NaCP (Cm), at 0.5 GPa | DFT-LDA | electron band mass: 0.44 m_e
SnHf₂S₂Se₄ (P3m1), at 3 GPa | OFR2 | electron band mass: 0.42 m_e
K₂Na₄I₅Cl (C2/m) | WC | electron band mass: 0.32 m_e
C10H8Cl2CuI2N2 (P-1), +1% uniaxial strain along [100] | r²SCAN+D3(BJ) (remark: doubtful: the result may have an error that comes from the set-up or the analysis) | electron band mass: 4.30 m_e